Computed values

zinc blende SnGe(110) slab, 10.8 Å film, hydrogen-capped | DFT (PBEsol) | surface energy referenced to the bulk and molecular H2: 0.407 J/m^2
zinc blende SiGe(110) slab (space group F-43m), 11.9 Å film, hydrogen-capped | DFT (PBE) | surface energy referenced to the bulk and molecular H2: 0.230 J/m^2
diamond cubic Si(001) slab (space group Fd-3m), 5.5 Å film, hydrogen-capped | DFT (PBE) | surface energy referenced to the bulk and molecular H2: 0.466 J/m^2
trigonal SnSi3(11-20) slab (space group P3m1), 6.1 Å film, hydrogen-capped | DFT (LDA) (remark: doubtful: it includes the strain energy of another functional's geometry) | surface energy referenced to the bulk and molecular H2: 0.028 J/m^2
orthorhombic SnSi2Ge3(010) slab (space group Imm2), 18.2 Å film, hydrogen-capped | AM05 (remark: doubtful: it includes the strain energy of another functional's geometry) | surface energy referenced to the bulk and molecular H2: 0.177 J/m^2
2H-SiC(10-10) slab (space group P6_3mc), 13.3 Å film, hydrogen-capped | DFT (PBEsol) | surface energy referenced to the bulk and molecular H2: 0.012 J/m^2
BC8 Ge(110) slab, 7.4 Å film, hydrogen-capped | DFT (PBEsol) | surface energy referenced to the bulk and molecular H2: 0.415 J/m^2
alpha-Sn (space group Fd-3m), (110) surface, 6.9 Å film, hydrogen-capped | PET-OMAD-S (machine-learned potential) | surface energy referenced to the bulk and molecular H2: 0.493 J/m^2
monoclinic GeSi2(001) slab (space group C2/m), 13.5 Å film, hydrogen-capped | DFT (PBE) | surface energy referenced to the bulk and molecular H2: 0.351 J/m^2
rhombohedral SnSiGe2(11-20) slab (space group R3m), 8.3 Å film, hydrogen-capped | DFT (PBE) | surface energy referenced to the bulk and molecular H2: 0.236 J/m^2
trigonal Sn3Ge2Si(11-20) slab (space group P3m1), 6.4 Å film, hydrogen-capped | DFT (PBEsol) | surface energy referenced to the bulk and molecular H2: 0.252 J/m^2
rhombohedral Si2GeSn(11-20) slab (space group R3m), 8.2 Å film, hydrogen-capped | PET-OMat-S (machine-learned potential) | surface energy referenced to the bulk and molecular H2: 0.042 J/m^2
tetragonal SnSi2(100) slab (space group I-4m2), 4.1 Å film, hydrogen-capped | DFT (PBEsol) | surface energy referenced to the bulk and molecular H2: 0.236 J/m^2
diamond (C), (111)-oriented surface, 10.3 Å film, hydrogen-capped | DFT (PBEsol) | surface energy referenced to the bulk and molecular H2: -0.923 J/m^2